First-principles data

Crystal  Space group  Case  Functional  Remark  Result
gaseous Cr(acac)2⁻  -  anion of: bis(acetylacetonato)chromium  ωB97M-V//ωB97X-D3(BJ)  spin-contaminated  multiplicity of the electronic ground state 4
PtF3 adspecies on the Si-terminated (011) surface of PtSi (cell axes b < a < c)  -  -  r2SCAN+rVV10//rev-vdW-DF2  the same calculation in rev-vdW-DF2 missed its lab check; some starts fell apart, so it may be short-lived  adsorption energy, with more negative values meaning stronger binding -5.74 eV; formation energy referenced to solid Pt and gas-phase HF and H2 0.19 eV
the reaction NO* → N* + O* on Si-terminated tetragonal WSi2(112)  -  -  RPBE//rev-vdW-DF2  not checked against measurements; the surface itself rearranges  ΔE_rxn (species adsorbed separately) -2.52 eV
Ge  Fd-3m  Ge-site As at the (111) ESF, defect charge of +1  r2SCAN (VASP)  -  Q_Bader(As), site nearest the fault plane -0.4 e; minimum As–Ge separation for the site nearest the fault plane 2.502 Å; As off-site displacement (site nearest the fault plane) 0.01 Å; Bader charge on As in the bulk-like region far from the fault -0.4 e; shortest As–Ge bond length far from the fault 2.506 Å; As off-site displacement (far from the fault plane) 0.00 Å
dissociative attachment of a free electron to SnF3Br (gas phase, products SnF3⁻ and Br)  -  -  ωB97M-V//ωB97X-D3(BJ)  not checked against measurements  thermochemical threshold at 0 K -1.17 eV
gas-phase reaction SiI2(CH3)2 → SiI2CH2 + CH4  -  -  ωB97M(2)//PBE0-D3(BJ)  the same calculation in ωB97M-V missed its lab check on main-group barriers  ΔH‡(298 K), single step 392.0 kJ mol⁻¹
monoclinic ZrO2, space group P21/c, with Ti substituted on 6.25% of the cation sublattice  -  on a (001) polar-phase template at -2% epitaxial strain, in its own energetically favored orientation, one Zr30Ti2O64 quasirandom configuration  r2SCAN+rVV10  -  angle between the a and c axes of the monoclinic cell (β) 97.8 deg; cell volume normalized per cation site 33.72 Å3; σin-plane, mean (+ tensile, − compressive) -8.9 GPa
3R-MoS2  R3m  interstitial C, with the pure elements as reservoirs  HSE06  a lower state may be missing; not checked against measurements  formation energy (EF = Eg/2) 4.09 eV; favoured charge state with the Fermi energy at the middle of the band gap 0.00 e; defect formation energy at the valence band maximum (q = 0) 4.09 eV
shorted thin-film capacitor of wurtzite-structured Al0.67Sc0.33N(0001) with Ti-terminated TiN(111) as top and bottom electrodes  -  8 cation planes thick, ordered alloy with zigzag chains of the rarer cation, rock-salt TiN strained to fit the film, abrupt single-domain model, with 2/3 N added for each outermost cation at its top interface, polarized away from the top interface  PBEsol on r2SCAN+rVV10 geometries  not checked against measurements; the electrode is strained by up to 5.6%; an electrode reconstructed  out-of-plane electric field Ez inside the film (negative if antiparallel to P) -1.2 MV/cm
elementary step MoHO2F* + H* → MoO2F* + H2* on Mo(110)  -  -  harmonic transition-state theory on optB88-vdW//rev-vdW-DF2  the same calculation in rev-vdW-DF2 missed its lab check on barriers; only an estimate, as no saddle converged  log10 of the forward rate constant in s⁻¹ at 200 °C, per site at unit coverages -3.1; log10 of the forward rate constant in s⁻¹ at 300 °C, per site at unit coverages -0.1; log10 of the forward rate constant in s⁻¹ at 400 °C, per site at unit coverages 2.0; log10 of the reverse rate constant in s⁻¹ at 300 °C, per site at unit coverages 5.8
bare Ru(0001)  -  reaction C2H5S* → C2H5* + S* at a full inhibitor layer of ethanethiol (bound by EtSH → C2H5S* + ½ H2; 6.3 per nm²), 1.57 nm² cell  transition-state theory on rev-vdW-DF2//r2SCAN+rVV10  r2SCAN+rVV10 missed its lab check on layers' densities and losses; its electronic state is in doubt; the products may lie far above their lowest places  log10(k_rev/s⁻¹) at 250 °C 5.7
one substitutional oxygen atom on the molybdenum sublattice 1.7 Å below the hexagonal MoSi2(10-11) surface terminated by silicon  -  O moves off-site on relaxation  RPBE on rescaled rev-vdW-DF2 geometries  the same calculation in rev-vdW-DF2 missed its lab check on pure metals; metastable, as the impurity lies lower away from the site  E_sub (O from H2O(g) − H2(g), Mo to Mo(s)) 2.06 eV; segregation energy E_seg with respect to the same type of site at a depth of 4.6 Å (negative if this site is favoured) -1.52 eV
bare amorphous HfO2  -  reaction SiMe3(NMe2) → SiMe3* + NMe2* (SiMe3(NMe2) = (dimethylamino)trimethylsilane), 1.19 nm² cell, gas at 10 Pa  transition-state theory on rev-vdW-DF2//r2SCAN+rVV10  this method missed its lab check on sticking probabilities; a lower path may exist; one patch of a glass that a learned potential made  Arrhenius Ea of the reaction from the adsorbed state at 250 °C 0.87 eV; log10 of the first-order rate constant for reaction of the adsorbed species, in s⁻¹, at 250 °C 2.8; log10(k_rev/s⁻¹) at 250 °C -5.0; log10 γ (γ = reaction probability per collision) at 250 °C -2.8
amorphous multicomponent oxide with In, Ga and Zn cations in a mole ratio of 3:1:2  -  O atom (bonded to 1 In, 1 Ga and 1 Zn; 3.22 Å from the defect) at interstitial H (charge -1; as a hydroxyl; nearest metals Ga at 2.3 Å, In at 2.7 Å, In at 2.7 Å, Zn at 3.1 Å and In at 3.2 Å)  HSE06 on r2SCAN geometries  such values missed their lab check; a learned potential made the glass; metals trap two of the electrons, and in HSE06 such forms are almost never as stable as charge +1; includes a lasting rearrangement of the glass  C_Q(¹⁷O) 3.55 MHz
hydroxylated h-La2O3(0001) (rearranged, surface OH) after OH → Br substitution at 5.0 nm⁻²  -  1.20 nm² surface cell  r2SCAN+rVV10  a rebuilt layer, which a real surface needn't reach  Bader charge state (average net charge) of newly added Br attached to 3 La -0.71 e; d(Br-La), mean for added Br bonded to 3 La 3.141 Å
bare W(110) slab  -  reaction Hf(MeCp)2Me(OMe) → Hf(MeCp)2(OMe)* + Me* (Hf(MeCp)2Me(OMe) = methoxo(methyl)bis(methylcyclopentadienyl)hafnium), 1.13 nm² supercell  r2SCAN+rVV10  crowded by its periodic images; the saddle may be that of another motion  Bader charge on the reacting Hf atom in the transition state 1.96 e; Bader charge on the reacting C atom in the transition state -0.51 e
reaction 3 Rh(Me-amd)(CO)2(g) + 4 SiH4(g) → Rh3Si4(s) + 3 CH3NCCH2(g) + 3 HCN(g) + 6 CO(g) + 25/2 H2(g)  -  Me-amd: N,N'-dimethylacetamidinate  rev-vdW-DF2  this method missed its lab check, putting depositions too far uphill  E_elec(products) − E_elec(reactants) 8.34 eV; Gibbs free energy of reaction at 200 °C and 1 bar partial pressure of each gas -4.57 eV; Gibbs free energy of reaction at 300 °C and 1 bar partial pressure of each gas -6.85 eV; Gibbs free energy of reaction at 400 °C and 1 bar partial pressure of each gas -9.15 eV
free pair of neutral aluminum and potassium atoms  -  head-on impact, CM-frame energies, lowest electronic state obtained  scalar-relativistic CCSD(T)  not checked against measurements  distance of closest approach at 1000 eV 0.4238 Å; distance of closest approach at 3000 eV 0.2594 Å
NiAs-type PtSb  P63/mmc  r2SCAN structure  r2SCAN+SOC + Boltzmann transport with a constant relaxation time  the same calculation in r2SCAN missed its lab check on Hall coefficients for a constant mean free path  ordinary Hall coefficient for B ∥ a and ωcτ ≪ 1 at 295 K (RH < 0 for electrons) 0.642 ×10⁻¹⁰ m³/C; low-field ordinary Hall coeff. (295 K, B ∥ c, n-type negative) -2.04 ×10⁻¹⁰ m³/C; direction-averaged ordinary low-field Hall coefficient RH at 295 K (negative for electrons) -0.251 ×10⁻¹⁰ m³/C
SiO2 on Si(001) under 1.5% biaxial tension  -  Si atom (bonded to 1 O at 1.66 Å and 2 Si at 2.30 to 2.34 Å; 1.4 Å from the defect's centre; 0.9 Å into the Si from the interface) at an O vacancy (charge 0; 0.3 Å into the Si from the interface) in a stack  HSE06 ΔSCF  atoms' shifts narrowly missed their lab check; one small model of the interface; the frozen core made Si's shifts 12% too large in test molecules  ΔBE (Si 2p, same atom, with defect minus without) -0.61 eV
hydroxylated monoclinic ZrO2(-111), with 4.5 bridging OH per nm²  -  etch step HF(g) → F (on 1 Zr) + H (on 1 O) (HF splitting its H-F bond, starting over Zr and O), 1.33 nm² surface cell  RPBE//r2SCAN+rVV10  not checked against measurements  binding energy of the reactant to the surface (negative if bound) -0.39 eV; energy change on forming the product from the separated reactants -0.74 eV
decomposition of surface-bound CH3CH(CH)OH to surface-bound CH3CH(C)OH and hydrogen adatom on Co(0001)  -  -  optB88-vdW//rev-vdW-DF2  not checked against measurements  ΔE_rxn (species adsorbed separately) -0.36 eV
non-crystalline Si3N4 with 4.3 surface NH2 and 4.3 surface NH per square nanometer  -  reaction Ru(PhEt)(Et-chd) → Ru(PhEt)* + Et-chd (Ru(PhEt)(Et-chd) = (1-ethyl-1,4-cyclohexadiene)(ethylbenzene)ruthenium) at a full inhibitor layer of acetylacetone (enol) (bound by Hacac + NH2* → C5H7O2* + NH3; 3.4 per nm²), 1.16 nm² supercell  r2SCAN+rVV10  not checked against measurements; from a constrained structure, not a true saddle; its edge-sharing tetrahedra may be unusually reactive; one patch of a glass that a learned potential made; the slab has a lower form  transition-state energy referenced to the reactants at infinite separation 4.75 eV; TS energy on the inhibited surface relative to that on the uninhibited surface, each at its best site 3.67 eV
cubic Sc2O3  -  Al_i  HSE06  -  Al–O nearest-neighbour bond length for charge +3 1.72 Å; Al–O nearest-neighbour bond length for charge +1 1.80 Å; Al–O nearest-neighbour bond length for charge 0 1.81 Å
gaseous hexafluoroacetylacetone (enol) (Hhfac)  -  C atom (bonded to 3 F and C; C-F 1.32 to 1.35 Å, C-C 1.54 Å), free molecule  RPBE ΔSCF on r2SCAN+rVV10 geometries  -  C 1s binding energy (referenced to the vacuum level, calibrated to one measured line) 298.33 eV; C 1s XPS peak shift in binding energy, referenced to C with 4 bonded H neighbours in CH4 vapour 7.49 eV
antipolar Pbca phase of Hf0.5Zr0.5O2 with 3.12% Ce substitution on the cation sublattice  -  relaxed lattice parameters and positions (zero stress), one Zr16Hf15CeO64 SQS, no configurational averaging  r2SCAN+rVV10  -  cell volume normalized per cation site 33.51 Å3
YAl3N4  Cm  Sn_Y, atomically ordered alloy  r2SCAN with HSE06 band edges  a further charge may be stable; this method missed its lab check  most positive thermodynamically stable charge state 1 e; q_min (lowest stable charge state) 0.00 e
θ-TaN  -  Pt_Ta  RPBE  not checked against measurements  lowest principal elastic dipole moment (positive sign: defect expands the lattice) 1.1 eV; median of the three elastic dipole tensor eigenvalues (positive when the crystal tends to expand) 6.6 eV; maximum eigenvalue of the elastic dipole tensor Pij (positive = expansive) 6.6 eV
L21 Ru2NbAl  -  -  r2SCAN+SOC  not checked against measurements; it has a gap in HSE06, so may be no metal  AFS (sum of spin-up and spin-down) 1.37 Å⁻²; average carrier speed at the Fermi level 3.60 ×10⁵ m/s; DOS at EF 0.0353 states/(eV atom)
aqueous conversion of [ZnCl(OH)(H2O)2] (distorted tetrahedral, singlet) to [ZnCl(OH)(H2O)3] (trigonal bipyramidal, singlet)  -  atom balance closed with H2O(liq)  r2SCAN-D4/SMD//B3LYP-D4 with no outer waters  not checked against measurements  standard Gibbs free energy change at 25 °C 9.4 kJ mol⁻¹
IrO(MeCp) adsorbed on Ir(211)  -  -  rev-vdW-DF2  this method missed its lab check  formation energy w.r.t. Ir(s) + CH4(g) + H2O(g) + H2(g) 4.78 eV
gas-phase reaction Ti(NEtMe)4 + H2S → Ti(NEtMe)3(SH) + HNEtMe  -  -  PBE0-D3(BJ)  not checked against measurements  reaction enthalpy change, ΔH_rxn (298 K) -45.9 kJ mol⁻¹; reaction entropy at 298 K and 1 bar 28 J/(mol K)